1. ditantalum nitride (P$\bar{3}$1m), F at a vacancy trap on the Ta sublattice, F next to 3 Ta and 3 N: r2SCAN meta-GGA partial charge on fluorine from Bader analysis -0.79 e, volume of the F atom's Bader basin 9.5 Å^3
2. zinc-blende GaP (F-43m), Si on P's site, charge -1, no free-carrier scattering, 1e20 defects/cm³: HSE06 (partly with r2SCAN force constants) + T-matrix and Boltzmann transport (remark: the same calculation in r2SCAN missed its lab check on dopants that give free carriers; the defect's scattering is probably a little low) average inverse relaxation time for phonon-defect scattering at 0.5 THz 0.00079 ns⁻¹, average inverse relaxation time for phonon-defect scattering at 1 THz 0.014 ns⁻¹, average inverse relaxation time for phonon-defect scattering at 1.5 THz 0.096 ns⁻¹, average inverse relaxation time for phonon-defect scattering at 2 THz 0.56 ns⁻¹, average inverse relaxation time for phonon-defect scattering at 3 THz 16 ns⁻¹